Calculated properties

Compound; Symmetry; System; Theory; Remark; Formation energy [eV]
YSc5N6; C2/m; neutral Sc vacancy (site 1 of 3), 24-atom cell, from the pure elements; DFT-PBE; -; 9.0
chalcopyrite MgSiN2; I-42d; neutral N vacancy, 32-atom cell, from the pure elements; DFT-PBE; doubtful: it includes the strain energy of another functional's geometry; 5.4
GaIn2Te3; Immm, No. 71; neutral Te-site vacancy (V_{Te}) (site 1 of 2), 30-atom cell, from the pure elements; MACE-MPA-0 (machine-learned potential); -; 1.1
zinc oxide; -; neutral Zn-site vacancy (V_{Zn}), 36-atom cell, Zn-rich; optB88-vdW; doubtful: it includes the strain energy of another functional's geometry; 5.6
PdPtTe2Se2; Pm, No. 6; neutral Pt-on-Se antisite defect (Pt_{Se}) (next to 1 Pd and 2 Pt), 24-atom cell, from the pure elements; DFT (LDA); doubtful: it includes the strain energy of another functional's geometry; 1.2
K6Si2O7; P2_1/c, No. 14; neutral K-site vacancy (V_{K}) (site 1 of 3), 30-atom cell, from the pure elements; DFT-r2SCAN; -; 3.9
ordered Sn0.75Ge0.25O2; Cmmm, No. 65; neutral H interstitial defect (H_{i}), 24-atom cell, from the pure elements; MACE-MPA-0 (machine-learned potential); -; 0.0
chalcopyrite ZnGeAs2; I-42d; neutral Ge vacancy, 32-atom cell, from the pure elements; DFT-PBE; doubtful: it includes the strain energy of another functional's geometry; 2.4
δ-Al3Pd2; P-3m1, No. 164; neutral Pd-site vacancy (V_{Pd}), 30-atom cell, Al-rich; DFT-r2SCAN; -; 0.8
Cs2CuF6; Fm-3m; neutral N interstitial, 36-atom cell, from the pure elements; DFT-PBEsol; -; 0.5
Co3Au; Pm-3m; neutral Au vacancy, 32-atom cell, Co-rich; DFT-PBEsol; -; 2.8
thortveitite-type indium disilicate; -; neutral Si-on-In antisite defect (Si_{In}), 33-atom cell, from the pure elements; DFT-PBE; -; 0.1
Ge3N4; I-43d; neutral Li interstitial, 28-atom cell, from the pure elements; DFT-PBE; doubtful: it includes the strain energy of another functional's geometry; 2.6
tungsten disulfide; -; neutral W-site vacancy (V_{W}) in a sheet, 36-atom cell, S-rich; DFT-PBE; -; 4.0
Pd3CaO4; Pm-3n, No. 223; neutral Ca-site vacancy (V_{Ca}), 32-atom cell, from the pure elements; DFT-r2SCAN; -; 6.9
Al3CuNiPt; I4/mmm, No. 139; neutral Al-on-Cu antisite defect (Al_{Cu}), 24-atom cell, from the pure elements; DFT-PBEsol; -; 0.9
wurtzite gallium arsenide; P6_3mc, No. 186; neutral Li interstitial defect (Li_{i}), 36-atom cell, Ga-rich; DFT (LDA); -; 0.1
Ge5Si7; P3m1, No. 156; neutral Ge-on-Si antisite defect (Ge_{Si}) (site 4 of 7), 48-atom cell, Si-rich; DFT-PBE; -; -0.1
TaAlLi4O6; Amm2, No. 38; neutral Li-site vacancy (V_{Li}) (5-fold site), 36-atom cell, from the pure elements; DFT-PBEsol; -; 4.6
Zn4Mg2Se3Te3; P3m1, No. 156; neutral native Mg interstitial (Mg_{i}), 36-atom cell, from the pure elements; SevenNet-l3i5 (machine-learned potential); -; 0.7
BiAuTe4; P2/m, No. 10; neutral Au-site vacancy (V_{Au}), 24-atom cell, from the pure elements; DFT (LDA); doubtful: it includes the strain energy of another functional's geometry; 0.5
ordered Zr0.75Ti0.25N; Pmmm, No. 47; neutral H interstitial defect (H_{i}), 32-atom cell, from the pure elements; DFT (LDA); doubtful: it includes the strain energy of another functional's geometry; 1.0
NbWS3Se; P3m1; neutral Nb-on-Se antisite, under +2% of biaxial strain in the (0001) plane, 24-atom cell, from the pure elements; PBE+D3(BJ); -; 2.6
WNbSSe3; P3m1, No. 156; neutral W-site vacancy (V_{W}), 24-atom cell, from the pure elements; PET-OMAD-S (machine-learned potential); doubtful: it includes the strain energy of another functional's geometry; 5.0
RuRe; R-3m, No. 166; neutral Re-on-Ru antisite defect (Re_{Ru}), 32-atom cell, Re-rich; SevenNet-0 (machine-learned potential); -; -0.1
TaRb3O8; I-42m, No. 121; neutral Rb-site vacancy (V_{Rb}) (8-fold site), 24-atom cell, from the pure elements; DFT-r2SCAN; -; 4.4
L-antimony(III) oxyfluoride; Pnma, No. 62; neutral H interstitial defect (H_{i}), 24-atom cell, from the pure elements; PBE+D3(BJ); doubtful; 1.4
Al2InAsSb2; I-4m2, No. 119; neutral native In interstitial (In_{i}), 30-atom cell, from the pure elements; WC; doubtful: it includes the strain energy of another functional's geometry; 2.4
Nb2VN3; P-6m2; neutral N vacancy (next to 3 Nb and 3 V), 24-atom cell, from the pure elements; vdW-DF-C09; doubtful: it includes the strain energy of another functional's geometry; 5.1
CdSn2Te3; P-3m1; neutral Cd interstitial, 24-atom cell, from the pure elements; DFT-PBEsol; doubtful; 1.5
niobium indium carbide MAX phase; -; neutral N interstitial defect (N_{i}), 32-atom cell, from the pure elements; PET-MAD-S 1.6 (machine-learned potential); -; 0.6
FeNi; R-3m, No. 166; neutral Ni-on-Fe antisite defect (Ni_{Fe}), 32-atom cell, Ni-rich; PET-OMat-S (machine-learned potential); -; -0.2